DFT results

Ga2Al3As5 (Cm), -1.6% uniaxial strain along [100] | GFN1-xTB (tight binding) | volume: 22.4 Å^3/atom